{"compound": "C3Cr4Ge3Sc2", "space_group": "No. 15", "method": "r²SCAN", "heat of formation [eV atom⁻¹]": -0.36}